Simulation summary

crystal, symmetry, theory, net non-4f magnetic moment [μB per formula unit]
monoclinic NpSm3Pr2N6, "C2/m, monoclinic", DFT-r2SCAN, 0.00
tetragonal Al8Cr4Tm, "I4/mmm, tetragonal", DFT-r2SCAN, 0.00
tetragonal Cr2PrLaO8, "I-4m2, tetragonal", r²SCAN+U, 0.00
orthorhombic USm2Se5, "Pnma, orthorhombic", r²SCAN+rVV10, 0.00